DFT results

Task: estimate the RPBE result for Cl at the Σ19 (116)[11̄0] symmetric tilt grain boundary in bcc Mo (areal solute density 1/0.61 nm⁻²) (remark: the same calculation in r2SCAN missed its lab check).
Answer: E_seg at the most favorable segregation site, relative to a substitutional site in bulk Mo (negative if bound) -2.79 eV